Calculated properties

[r2SCAN+D3(BJ)] rhombohedral CH6F6N3As (R-3m), at a pressure of 1.5 GPa: softest optical mode frequency at q = 0 (negative if unstable) = 65.10 1/cm
[PBEsol] rhombohedral BaCl6Ni (R-3m), at a pressure of 2 GPa: cell volume per atom = 21.9 Å³/atom
[r²SCAN] trigonal BInP2 (P3m1), (0001) plane strained biaxially by -0.75%: a-axis length = 3.618 Å, unit cell dimension c = 12.64 Å, mass per unit volume = 4.346 g/cm^3, average nearest-neighbor distance = 2.168 Å, minimum first-shell distance around P = 1.954 Å, maximum first-shell bond length around phosphorus = 2.465 Å
[HSE06+D3] cubic CH4 (I-43m): strong-absorption onset (α = 10 μm⁻¹) = 9.876 eV, R at 589 nm = 2.422 %, RI at 589 nm = 1.369, optical constant k at λ = 589 nm = 0.000, RI at 193 nm = 1.444, optical constant k at λ = 193 nm = 0.000
[PBEsol] Ca2BiI (R-3m): elastic stiffness coefficient c13 = 16.46 GPa, elastic stiffness coefficient c33 = 36.87 GPa, elastic stiffness coefficient c44 = 14.84 GPa, Poisson's ratio (Hill) = 0.263, polycrystalline longitudinal elastic wave velocity v_l = 3.026 km s⁻¹, polycrystalline transverse sound velocity = 1.717 km s⁻¹
[HSE06] monoclinic Al2BIn2P5 (Cm), (010) plane strained biaxially by +1.2%: theoretical bandgap energy = 1.50 eV
[HSE12s] tetragonal AsFePd (P4/nmm): mean density of states in a window of roughly ±0.2 eV centred on E_F = 0.321 states/eV per atom, DOS spin polarization near E_F = 1.05 %, maximum atom-resolved spin moment = 3.423 Bohr magnetons
[r²SCAN] LaCN2F (Cmcm): theoretical direct gap E_g,dir = 3.133 eV
[HSE06] monoclinic Al5Hf2Ir (C2/m), same cell size and shape as Ti2IrAl5: mean density of states in a window of roughly ±0.2 eV centred on E_F = 0.306 states/eV per atom
[PET-OMAD-S (machine-learned potential)] monoclinic SSn7Te6 (C2/m): ΔE_f = -0.31 eV atom⁻¹
[LAK] tetragonal CuF2 (P42/mnm) (remark: not the ground state): total magnetic moment per atom = 0.00 μ_B/atom
[PBEsol] orthorhombic CoNbRu3Ta3 (Amm2), sheared by +1.5% between the [100] and [001] axes: E_strain = 0.657 meV/atom, shear stress σ_s = 0.886 GPa